Calculated properties

## Sc6RuP2 (P31m)
DFT (LDA) results
electronic density of states near the Fermi level (within about 0.4 eV): 1.063 states/eV per atom

## Ni3PdGeSi3 (No. 146), Li dopant on a Pd site, substituted fraction x = 1/4
DFT-PBEsol results
electronic density of states near the Fermi level (within about 0.4 eV): 0.408 states/eV per atom

## In2GaAsSb2 (I-4m2), (100) surface, 8.8 Å film
hybrid DFT (HSE06) results
computed band-gap energy: 1.2 eV

## Ga3Al2B10P15 (P1), far pair
hybrid DFT (HSE06) results
unit-cell parameter a: 5.920 Å
unit cell dimension b: 8.372 Å
length of lattice vector c: 9.080 Å
shortest Al–Al distance: 4.775 Å

## Ca3SiO (No. 74), In dopant on a Ca site (11-fold site), substituted fraction x = 1/18
PBEsol+D3(BJ) results
remark: doubtful
total spin magnetic moment of the cell: 0.357 μB
highest spin moment of any atom: 0.051 μB

## Sn2Al3ZnCa3 (No. 157), Ge dopant on a Sn site, substituted fraction x = 1/12
HISS results
electronic density of states near the Fermi level (within about 0.4 eV): 0.273 states/eV per atom

## NaMg2AlS4 (I-42m), (100) surface, 15.0 Å film
hybrid DFT (HSE06) results
valence band maximum below the vacuum level: 6.7 eV

## AgRbH2Br4 (010) (No. 23), film thickness 4.0 Å
r²SCAN+D3(BJ)-ATM results
conduction band minimum below the vacuum level: 2.2 eV